DFT results

CaSiAs2 (No. 122) by r²SCANh -> calculated min. direct gap 2.24 eV, ρ_calc 3.75 g cm⁻³, energy relative to competing phases 72 meV atom⁻¹
Ra3PbO (Pm-3m) by r²SCAN -> ρ_calc 8.18 g cm⁻³, energy relative to competing phases -34 meV atom⁻¹, cohesive energy 3.42 eV atom⁻¹, total DOS at the Fermi energy 0.02 per eV per atom